TaMoS₂Se₂ (space group P6̄m2), neutral tantalum-on-selenium antisite (Ta_Se), 24-atom supercell, -3% in-plane biaxial strain, (0001)-oriented in the ordered crystal's frame; LDA; electronic DOS in a window of about ±0.4 eV centered on the Fermi energy 0.301 states/eV per atom
Li₃PSe₂S₂ (space group Fmm2); PBE+D3(BJ); cell volume per atom 20.1 Å³ per atom
Ru₄PdNi₃Si₄ (space group Pm), neutral ruthenium vacancy (V_Ru) (site 1 of 4), 24-atom supercell; r2SCAN; electronic DOS in a window of about ±0.4 eV centered on the Fermi energy 0.653 states/eV per atom
IrRh₂Al₃ (space group C2/m); PBE (remark: doubtful); electronic DOS in a window of about ±0.4 eV centered on the Fermi energy 0.270 states/eV per atom
SrCaSi (space group Pnma); HSE06@PBE; computed bandgap 0.84 eV
In₂Al₃P₂As₃ (space group R3m), (112̄0) slab, film 8.1 angstroms in thickness; LDA; average distance from each atom to its closest neighbor 2.420 angstrom; film thickness t from the outermost nuclear positions 7.082 angstrom; shortest interatomic distance d_min 2.306 angstrom
KScBr₄ (space group Cmmm), (010) slab, film 15.9 angstroms in thickness; PBE; computed minimum direct energy gap 2.267 eV
In3NAsSb (space group P3m1), neutral N vacancy, 24-atom cell; PBE+D3; electronic DOS in a window of about ±0.4 eV centered on the Fermi energy 0.289 states/eV per atom
Ga₄AlAs₅ (space group I4̄), (100) slab, film 18.0 angstroms in thickness; HSE06@PBE; computed bandgap 1.54 eV [experiment: Al0.2Ga0.8As (alloy, F-43m): band gap = 1.7 eV (film, host layers of quantum well solar cell)]
barium silicide (BaSi₂), slab cut parallel to the (112̄0) plane, approximately 10 Å thick, with Sr on the outermost Ba sites; PBE; work function φ 3.69 eV
WGeSi (space group Pm); PBE; electronic DOS in a window of about ±0.4 eV centered on the Fermi energy 0.213 states/eV per atom
CdHgSSe (space group P3m1); HSEsol; computed bandgap 0.56 eV
Zr₃CN (space group R3c), neutral zirconium vacancy (V_Zr), 30-atom supercell; r2SCAN; average nearest-neighbor outward relaxation at the defect site 0.175 angstrom; maximum host-atom displacement 0.269 angstrom
SrCa₃ (space group Pm3̄m); PBE; ρ 1.911 g/cm³; average distance from each atom to its closest neighbor 3.997 angstrom; lattice parameter a 5.653 angstrom; average distance between Ca and its 12 nearest neighbours 3.997 angstrom; average distance between Sr and its 12 nearest neighbours 3.997 angstrom
Ge₅SiN₈ (space group I4̄), aluminum-on-germanium substitution (Al_Ge) (site 1 of 2), 1 out of 10; PBEsol (remark: doubtful: the moment doesn't fit the electron count, so bands are partly filled on this k-mesh); total spin moment m_s of the cell 0.706 Bohr magnetons; largest atomic spin magnetic moment 0.068 Bohr magnetons
HfSnSi₂O₈ (space group I4̄m2); PBEsol; hole effective mass (harmonic mean over directions) 2.230 mₑ; VRH shear modulus G 99.85 GPa; E_VRH 259.7 GPa; C11 398.9 GPa; C12 63.40 GPa; C13 148.2 GPa
ZrAg (space group R3̄m), scandium-on-zirconium substitution (Sc_Zr), 1 out of 16; r2SCAN; lattice parameter a 3.015 angstrom; lattice constant c 15.28 angstrom; mean distance between the dopant and its 12 nearest neighbours 3.067 angstrom; volumetric strain based on volume per atom 0.313 %
CdMg₂ZnTe₄ (space group Pm); LDA; cell volume per atom 31.7 Å³ per atom
Pt2GeSi (space group P21/m); PBE; ρ 12.60 g/cm³; average distance from each atom to its closest neighbor 2.459 angstrom; lattice parameter a 5.741 angstrom; cell parameter along the b axis 3.673 angstrom; lattice constant c 6.134 angstrom; β angle of the conventional unit cell 90.34 °
indium monobromide (InBr) (space group Cmcm), (010) slab, film 18.1 angstroms in thickness; PET-MAD-S 1.6 (machine-learned potential); specific surface energy 0.09 J/m2
hexagonal tungsten silicide, vanadium-on-tungsten substitution, 1 out of 9; PBEsol (remark: doubtful); ΔE_sub -0.90 eV
Hf₃Sb (space group P6₃/mmc); PBE; cell volume per atom 21.6 Å³ per atom
Ni₃Cu₃Sb₂ (space group P4̄m2), silicon-on-antimony substitution (Si_Sb) (next to 4 Cu and 8 Ni), x_Si = 25%; PBE; electronic DOS in a window of about ±0.4 eV centered on the Fermi energy 0.557 states/eV per atom
ZrGeSi (space group F222); LDA; electronic DOS in a window of about ±0.4 eV centered on the Fermi energy 0.356 states/eV per atom
HfZrSnS6 (space group P3m1), Bi substituting for S (site 2 of 6), 1 in 24; rev-vdW-DF2; computed HOMO-LUMO gap 0.000 eV
zinc-blende SnGe, phosphorus-on-germanium substitution (P_Ge), x_P = 25%; PBE (remark: doubtful); electronic DOS in a window of about ±0.4 eV centered on the Fermi energy 0.288 states/eV per atom
InAlSbBi (space group R3m), (112̄0) slab, film 6.9 angstroms in thickness; HSE06; electron affinity (EA) 4.33 eV
gallium mononitride (GaN); PBE (remark: doubtful: it includes the strain energy of another functional's geometry); enthalpy of formation -0.44 eV per atom [experiment: formation enthalpy = -37.7 kcal/mol (standard heat of formation extracted from N2 equilibrium pressure curve, equilibrium N2 pressure)]
graphite (C) (space group P63/mmc), neutral C vacancy (site 2 of 2), 48-atom cell, from the pure elements; r2SCAN+rVV10 (remark: doubtful: it includes the strain energy of another functional's geometry); ΔE_f 8.31 eV
Ga₂AlAs₃ (space group P3m1), (112̄0) slab, film 6.1 angstroms in thickness; LDA (remark: doubtful: it includes the strain energy of another functional's geometry); specific surface energy 0.89 J/m2
Si₂CGe (space group R3m), (112̄0) slab, film 3.6 angstroms in thickness; PBE; average distance from each atom to its closest neighbor 1.949 angstrom; film thickness t from the outermost nuclear positions 2.744 angstrom; shortest interatomic distance d_min 1.818 angstrom
HfSeTe (space group P-3m1), sheet, 2 layers; PBE+D3(BJ); average distance from each atom to its closest neighbor 2.736 angstrom; distance between the outermost atomic planes 9.691 angstrom; mean interlayer d-spacing 6.188 angstrom